Calculations on InI [Cmcm] with MACE-MPA-0 (machine-learned potential) yield a G_VRH of 5.58 GPa and a Young's modulus (Voigt–Reuss–Hill average) of 14.33 GPa.
Calculations on In2AsSb [P3m1] with r2SCAN meta-GGA yield a cell volume per atom of 31.8 A^3/atom.